Simulation summary

regular Ge-Ge bond with 2 added H atoms near the nitrided GeO2/Ge(001) interface, Ge side of interface 2, d = 1.1 Å | TASK (remark: one site in one model; shallow levels aren't counted) | thermodynamically stable charge state across the entire band gap of Ge 0.00 e